MACE-MPA-0 (machine-learned potential) gives neutral In$_{\mathrm{Y}}$ in InAuY (No. 157) (27-atom supercell, elemental reference states) an E$_{f}$ of 1.9 eV.